Computed values

compound & space group & case & method & result \\
\hline
Mg3Pd4Au & Pmmm & - & DFT-r2SCAN & field gradient Vzz (Au) 8.23 ×10²¹ V/m²; field gradient's asymmetry (Au) 0.48; quadrupole coupling size (Au) 109 MHz; highest NQR line (Au) 56.5 MHz \\
Se2F & P1, No. 1 & - & r2SCAN+rVV10 & rms displacement along one axis at 298 K (Se) 0.143 Å; rms displacement along one axis at 298 K (F) 0.195 Å \\
Sc5Mg2Ni2Au & P4/mbm, No. 127 & Au-197 Moessbauer spectrometry & DFT-r2SCAN & quadrupole splitting (Au) 1.23 mm/s; field gradient Vzz (Au) 11.6 ×10²¹ V/m²; field gradient's asymmetry (Au) 0.00 \\
Ce3Ru2Au2Si4 & Immm, No. 71 & - & DFT-r2SCAN & quadrupole coupling size (Au) 510 MHz; highest NQR line (Au) 256 MHz \\